the reaction AlH2* → AlH* + H* on W(110) by rev-vdW-DF2 (remark: this method missed its lab check) -> intrinsic activation energy of the surface step, from the adsorbed reactant 0.08 eV
polar orthorhombic (Pca21) Hf0.5Zr0.5O2 with Gd on 6.25% of the cation sites and compensating vacancies on 1.56% of the O sites, (001) film at -3% biaxial strain, one quasi-random Hf15Zr15Gd2O63 cell by r2SCAN (remark: not checked against measurements) -> ε_r^S (static, mean) 22.0, low-frequency dielectric constant along the growth direction at constant strain 25.3, mean high-frequency relative permittivity 4.84, static k value along the long a-axis at fixed strain 18.7, clamped static relative permittivity along b 22.0, static dielectric tensor component ε_33 at fixed strain, with 3 along the polar axis c 25.3